DFT results

AuCu3As2 (P-4m2) was studied in WC, where its N(E) within ~0.2 eV of EF equals 0.358 states/eV per atom.

Within PW91, eta-Hf3N2 (R-3m) (+2% uniaxial strain along [0001]) is found to have a N(E) within ~0.2 eV of EF of 0.332 states/eV per atom.

Within PBEsol, hcp hafnium metal (+0.75% biaxial strain in the (10-10) plane) is found to have a N(E) within ~0.2 eV of EF of 0.810 states/eV per atom, a mean carrier speed at the Fermi energy of 3.871 10⁵ m/s, a strain-induced change in total energy of 1.737 meV atom⁻¹ and a mean in-plane stress (negative in compression) of 1.700 GPa.

TiMoSe2Te2 (P-6m2) (on the lattice of WMoSe2Te2) was studied in LDA, where its N(E) within ~0.2 eV of EF equals 0.561 states/eV per atom.

Within PW91, hexagonal MoPI (P-6m2) (at 3 GPa) is found to have a N(E) within ~0.2 eV of EF of 0.607 states/eV per atom.

trigonal Zn3Se2Te (P-3m1) (on the lattice of Sn3Se2Te) was studied in SCAN, where its N(E) within ~0.2 eV of EF equals 0.341 states/eV per atom.

Within PBE, FeB-type titanium monosilicide (Pnma) (-3.6% uniaxial strain along [010]) is found to have a N(E) within ~0.2 eV of EF of 0.357 states/eV per atom, a strain-induced change in total energy of 13.17 meV atom⁻¹ and a uniaxial stress σ (positive in tension) of -7.471 GPa.

Within PBE, a nanosheet of niobium(IV) telluride (NbTe2) (+2.4% biaxial strain in its plane) is found to have a N(E) within ~0.2 eV of EF of 1.034 states/eV per atom, a strain-induced change in total energy of 11.56 meV atom⁻¹ and a mean normal membrane stress (tension positive) of 1.896 N/m.

Within PBEsol, hexagonal In2CuNi3 (P-6m2) is found to have a N(E) within ~0.2 eV of EF of 0.523 states/eV per atom.

Within LAK, tetragonal Pb2SbCl (P4/mmm) is found to have a N(E) within ~0.2 eV of EF of 0.230 states/eV per atom.

Ti (Im-3m) was studied in LDA, where its N(E) within ~0.2 eV of EF equals 2.010 states/eV per atom and its mean carrier speed at the Fermi energy equals 3.270 10⁵ m/s.

Within rSCAN, fluorite-type nickel disilicide (+3% uniaxial strain along [001]) is found to have a N(E) within ~0.2 eV of EF of 0.271 states/eV per atom and a mean carrier speed at the Fermi energy of 7.157 10⁵ m/s.